Simulation summary

hybrid DFT (HSE06) predicts that Zn on the In site in ZnGaInO4 (P2/m) (Ga and Zn ordered in rows, charge +1, spin 1, on the In site with 6 O at a mean 2.19 Å, about Cs symmetry, nucleus: In with 6 O at 2.16 to 2.23 Å, 3.86 Å from the atom with the most spin, mean of 2 alike) (remark: the isotropic part lacks core polarization) has a principal ¹¹⁵In hyperfine value (smallest in size) of -25.8 MHz, a principal ¹¹⁵In hyperfine value (middle in size) of -26.2 MHz and a principal ¹¹⁵In hyperfine value (largest in size) of -26.9 MHz.
hybrid DFT (HSE06) gives a F interstitial adjacent to Ge on the In site in cubic In2O3 (charge +1, spin 1/2, on the In site with 6 O at a mean 2.18 Å, about C1 symmetry, nucleus: In with 6 O at 2.12 to 2.31 Å, 4.45 Å from the atom with the most spin) (remark: a lower, rearranged state exists; the isotropic part lacks core polarization) a principal ¹¹⁵In hyperfine value (smallest in size) of -30.8 MHz, a principal ¹¹⁵In hyperfine value (middle in size) of -40.3 MHz and a principal ¹¹⁵In hyperfine value (largest in size) of -40.8 MHz.